Calculations on Li3Cu13 [Im-3m] with r2SCAN meta-GGA yield a shear modulus μ of 43 GPa and a Young's modulus of 116 GPa.